Simulation summary

formula & space group & case & method & remark & result \\
\hline
alpha-quartz SiO2 & #154 & Si vacancy defect neighboring an O vacancy defect, total magnetic moment 1 μB for q = -1 and 0 μB for q = -2 & r2SCAN & it has rearranged away from the named sites; such barriers missed their lab check, and real ones can be far lower & classical e⁻ capture barrier (CCD curve crossing, q_initial = -1) 0.90 eV; Marcus barrier height for electron trapping at the defect with charge -1 1.14 eV; non-radiative hole-capture barrier by Marcus theory, starting from charge state -2 0.70 eV \\
OH- and NH-terminated β-Si3N4(0001) (6.0 OH/nm², 6.0 NH/nm²) & - & MoO2Br2 adsorbed, A = 1.50 nm², P = 10 Pa & transition-state theory on HSE06-D3(BJ)//r²SCAN+rVV10 & not checked against measurements; the slab has a lower form & log₁₀ of the equilibrium fractional surface coverage of the undissociated molecule at 250 °C, reactions excluded -5.8 \\
isolated niobium atom on a free-standing hexagonal BN monolayer with a quadruple vacancy, formed by removing one B atom and the three atoms bonded to it & - & - & HSE06+rVV10 on r²SCAN+rVV10 geometries & the same calculation in r2SCAN+rVV10 missed its lab check & maximum binding energy over all sites, relative to the free atom (positive = bound) 3.24 eV; energy at the most stable site relative to an adatom on the pristine sheet -2.31 eV \\
surface reaction Ir(CH3NC(CH3)NCH2)(CO)2(ads) → Ir(CO)2(ads) + CH3NC(CH3)NCH2(ads) on IrAl(110) with mixed Al/Ir termination & - & - & rev-vdW-DF2 & this method missed its lab check & activation barrier relative to the adsorbed reactant 0.48 eV \\
S/Cu(111) with 13.7 S atoms nm⁻² adsorbed on the originally clean surface & - & reaction H2S(g) → S(surface) + H2(g), cell area 0.66 nm² & RPBE//r²SCAN+rVV10 & r2SCAN+rVV10 missed its lab check; a rebuilt layer, which a real surface needn't reach & cumulative average reaction energy up to this coverage, starting from zero -0.25 eV \\
the gas-phase dissociative ionization e⁻ + PtCp(OH) → Pt(OH) + Cp⁺ + 2 e⁻ & - & - & PBE0-D3(BJ)//ωB97X-D3(BJ) & not checked against measurements & 0 K thermochemical limit for the reaction 11.63 eV \\
borosilicate glass with an atomic ratio B:Si = 4:15 (modeled as Si30B8O72) & - & reaction B-O + NH3 → B-NH2 + H-O of one molecule with one B-O bond, averaged over 3 representative bonds & rev-vdW-DF2 on r²SCAN+rVV10 geometries & barely checked against measurements; the glass is a bond-switching model; probably about 0.2 eV too low, to judge by coupled cluster on molecules; at some sites it includes the molecule's move from another atom, where it may react more easily & activation energy E_a from the lowest-energy pre-reaction state at the bond 1.66 eV \\
monoclinic HfO2 & #14 & Si substituting for Hf, charge +1, spin 1/2, about C1 symmetry, nucleus: Si with 5 O at 1.71 to 1.88 Å, part of the defect, 2.76 Å from the atom with the most spin & r²SCAN on HSE06 geometries & - & N↑ − N↓ in the atom's Voronoi cell -0.007 electrons \\
the first transition state in the aqueous cleavage of the Ti-N bond of Ti(OH)3-NH2 (a cluster model of the oxidised surface of a nitride of Ti) by HF & - & 3 further explicit waters, etchant at 1 mol/L, a path on which the metal first binds the new group; at this point: Ti-F forms & B3LYP-D4/C-PCM & - & length of the Ti–N bond to the leaving group 2.180 Å; imaginary frequency magnitude 114 cm^-1; length of the forming Ti–F bond 2.767 Å; angle between the incoming and leaving groups at the reaction center 84 ° \\
adsorbed AlH(CH3)Cl on the Al-terminated γ-TiAl(110) surface & - & - & rev-vdW-DF2 & - & Al–Cl bond distance in the adsorbate 2.38 Å; Al–H bond distance in the adsorbate 1.80 Å \\
wurtzite AlN alloyed with Sc at 33.3% of the cation sites & - & (0001)-oriented film at -2% biaxial strain, single Al32Sc16N48 special quasirandom structure, monodomain & r²SCAN+rVV10 & not checked against measurements & elastic constant C11 331 GPa; elastic constant C12 164 GPa; elastic constant C13 138 GPa; elastic constant C33 265 GPa; elastic constant C44 87 GPa \\
(33-61) twin interface in WC-type MoP & - & - & r²SCAN + Landauer transport & this method missed its lab check on pure metals' clean boundaries & AR 2.61 fΩ m²; mean electron reflectivity 61.2 %; Landauer conductance per unit area 0.2348 ×10¹⁵ S/m² \\
α-Ti & #194 & vacancy-mediated Zr diffusion on the Ti sublattice, path: the lowest for long-range travel & PBEsol & - & barrier height for migration 0.62 eV \\
O vacancy occupied by a single H atom in a-In2O3 & - & mean over sites, E_F = E_c, versus ½O2 and ½H2 & HSE06 & a learned potential made the glass; not checked against measurements & defect formation energy E^f[X^q] for q = +1 2.40 eV \\
alpha-Al2O3 & - & Sb substituting for Al, total magnetic moment 1 μB for q = +1 and 0 μB for q = 0 & r²SCAN + one-dimensional multiphonon theory with HSE06 coupling & one charge is never the lowest (negative U); other routes probably dominate; such values missed their lab check badly, and real capture can be far faster & direct NMP electron capture cross section, 300 K, charge state +1 1.5e-20 cm² \\
amorphous In-Zn oxide (In:Zn = 5:1) & - & O atom (bonded to 3 In; 3.21 Å from the defect) at an O vacancy holding one H (charge +1; as H on metal; the missing O was bonded to 4 In; nearest metals In at 2.2 Å, In at 2.3 Å, In at 2.5 Å, In at 2.7 Å and Zn at 2.9 Å) & r2SCAN & such values missed their lab check; a learned potential made the glass & ¹⁷O quadrupole coupling constant (C_Q) 4.78 MHz; quadrupole asymmetry parameter η 0.41 \\
Y_Hf at the 180° domain wall on (100) in polar orthorhombic HfO2 (space group Pca2_1) & - & defect of charge -1 at (0.5, 0, 0.5) in paraelectric parent coordinates, one per 51 Å² of wall, tetragonal pattern unreversed, polar layers unshifted, oxygen staying within its cation tetrahedron as the wall advances & PBEsol on r²SCAN+rVV10 geometries & not checked against measurements; depends on the cell's width & barrier to domain-wall motion in the defect-free reference, same wall area 0.321 eV \\
H-Ge(111) surface with each top Ge atom singly terminated & - & etch step (*Ge)2GeF2 + HF(g) → (*Ge)GeF3 + *GeH (HF breaking the Ge-Ge back bond; once the site has reacted with 1 HF), in-plane cell area of 1.25 nm² & r²SCAN+rVV10 & its k-points omit Γ, so the gap may be too wide & HOMO level of the slab before the etch step (E_vac = 0) -5.20 eV; slab LUMO energy vs. vacuum before the reaction step -3.65 eV \\
C2H2 adsorbed on Al-terminated θ-CuAl2(001) & - & - & detailed balance with unit sticking on r²SCAN+rVV10//rev-vdW-DF2 & the same calculation in rev-vdW-DF2 missed its lab check on binding energies & log10 of the desorption rate constant in s⁻¹ at 200 °C -9.0; log10 of the desorption rate constant in s⁻¹ at 300 °C -4.6; log10 of the desorption rate constant in s⁻¹ at 400 °C -1.4 \\
Al3Nb & I4/mmm & W on Al's site, the 2b Al site, D022 structure & PBEsol & it's magnetic in only some functionals & local magnetic moment of the W defect atom, positive when parallel to the cell's total moment 0.00 μB \\
W & #229 & biaxial tension, ε_xx = ε_yy, σ_zz = 0, z ⊥ (100) & r2SCAN & - & ε_zz at ε_xx = ε_yy = 0.8% -0.6 %; ε_zz at ε_xx = ε_yy = 2% -1.4 %; ε_zz at ε_xx = ε_yy = 4% -2.7 %; ε_zz at ε_xx = ε_yy = 6% -4.0 %; ε_zz at ε_xx = ε_yy = 8% -5.5 %; ε_zz at ε_xx = ε_yy = 9% -6.5 % \\
splitting of the B–O bond of BF2-OSi(OH)3 (a molecular model of borosilicate glass) on reaction with H3PO4 in water & - & 3 extra explicit H2O, [etchant] = 1 M, associative pathway & ωB97M-V/SMD//B3LYP-D4 & this method missed its lab check & electronic energy of the pre-reaction complex with respect to the separated reactants -59.9 kJ mol⁻¹; ΔE_el (separated reactants → INT1 adduct) -113.0 kJ mol⁻¹; relative electronic energy of TS2 (2 H transfers, separated reactants as zero) -85.0 kJ mol⁻¹; electronic energy ΔE of intermediate 2 (adduct) referenced to the free reactants -88.4 kJ mol⁻¹; E_el(product complex) − E_el(separated reactants) -100.4 kJ mol⁻¹ \\
Ga1 In1 O4 Zn1 & #10 & Zn-on-Ga antisite neighboring Si substituting for Ga, Ga and Zn ordered in rows, charge 0, C1 symmetry, atom: the defect's Si, with 4 O as neighbours & r2SCAN & - & highest single-atom vibrational wavenumber with all other atoms frozen 673 cm^-1; middle principal Einstein frequency of the atom with the rest of the lattice held fixed 632 cm^-1; single-atom vibrational frequency in the softest direction with all other atoms frozen 535 cm^-1 \\
NH2 neutral loss (MoF3(NH2)⁻ → MoF3⁻, gas phase) & - & - & ωB97M-V//ωB97X-D3(BJ) & not checked against measurements; a ground state's spin is unsure & dissociation energy (T = 0 K) 3.28 eV \\
Ru(0001)-(1×1)-H with H in all fcc hollows & - & C atom (in C9H24NO3Si, which has no bond to the surface; bonded to 2 H, C and Si) of reacted (3-aminopropyl)triethoxysilane (turned into C9H24NO3Si (with H from the slab, with no bond to the surface)), adsorbed at a surface density of 0.63 × 10¹⁴ per cm² & r²SCAN ΔSCF on r²SCAN+rVV10 geometries & its lab check passed, but had no case like this; other products may be lower; the hole is probably overscreened in this small cell & C 1s binding energy (referenced to the Fermi level, calibrated to one measured line) 285.02 eV \\
a Si dangling bond (backed by three C) with added H near the interface of Al2O3 on 4H-SiC(0001) & - & 0.9 Å into the 4H-SiC from interface 1, the Si face, (0001), of 4H-SiC against Al2O3 & HISS & one site in one model; a lower structure may be missing; the same calculation in HSE06 missed its lab check & ΔE_rxn of passivation by atom exchange with molecular H2 (< 0 if exothermic, mid-gap Fermi level in 4H-SiC) -1.57 eV \\
tetragonal P42/nmc phase of HfO2 with 6.25% Ce on cation sites, the dopants filling neighbouring cation planes one after another, planes normal to the polar phase's c axis & - & Hf30Ce2O64 cell at its equilibrium lattice parameters & PBEsol & the same calculation in r2SCAN+rVV10 missed its lab check; functionals disagree widely & mean static k value at fixed strain 79.0; smallest eigenvalue of the static ε_r tensor at zero strain change 19.5; intermediate principal low-frequency dielectric constant at constant strain, ionic plus electronic 103.8; largest principal static relative permittivity ε^S 113.8 \\
dissociative electron capture by gaseous RuF2(NH2) to give RuF(NH2)⁻ and atomic fluorine & - & - & r²SCAN-D4//ωB97X-D3(BJ) & not checked against measurements; a ground state's spin is unsure & 0 K thermochemical limit for the reaction 2.65 eV \\
the product complex of the gas-phase ligand exchange MoO2F2 + AlCl3 → MoO2ClF + AlCl2F & - & singlet & ωB97X-D3(BJ) & - & Mo–F distance (bond broken in the reaction) 2.34 Å; Mayer bond order of the Mo–F bond broken in the reaction 0.23; Al–Cl distance (bond broken in the reaction) 3.90 Å; Mayer bond order of the Al–Cl bond broken in the reaction 0.00; molybdenum–chlorine distance for the bond that the reaction forms 2.22 Å; Mayer bond order of the Mo–Cl bond formed in the reaction 1.17 \\
amorphous In-Zn oxide (In:Zn = 1:1) & - & O atom (bonded to 1 In and 3 Zn; to 2 In and 2 Zn without the defect; 3.06 Å from the defect) at an O vacancy (charge +2; the missing O was bonded to 1 In and 3 Zn; nearest metals Zn at 2.3 Å, Zn at 2.3 Å, Zn at 2.5 Å, In at 2.5 Å and Zn at 3.0 Å) & r2SCAN & not checked against measurements; a learned potential made the glass; without the cell's charged background, about 0.2 eV higher per unit of positive charge; with the core hole its sign may differ & O 1s XPS binding energy shift (initial-state approximation) referenced to the mean of all O sites in the defect-free film 0.44 eV; O 1s binding energy shift without final-state effects, relative to the same atom in the absence of the defect 0.47 eV \\
amorphous In-Ga-Zn oxide (In:Ga:Zn = 2:1:1) & - & O atom (bonded to 2 In and 1 Zn; 3.39 Å from the defect) (the higher in coupling of 2 such) at an O vacancy (charge +2; the missing O was bonded to 4 In; nearest metals In at 2.1 Å, In at 2.2 Å, In at 2.6 Å, In at 2.9 Å and In at 3.5 Å) & r2SCAN & such values missed their lab check; a learned potential made the glass & ¹⁷O quadrupole coupling constant (C_Q) 5.63 MHz; quadrupole asymmetry parameter η 0.41 \\
H(ads) on Ir(111) predosed with Si to 7.8 atoms per nm² & - & A = 1.03 nm² & rev-vdW-DF2 & - & minimum bond length from adsorbed-species hydrogen to surface silicon 1.50 Å \\